Simulation summary

Within r²SCAN, CdIn2PbCl6 [R3] is found to have a mean atomic volume of 30.8 A^3/atom.